According to r2SCAN+rVV10, BeHfTe (Cmcm) has a net magnetic moment μ of 0.0 μB per atom.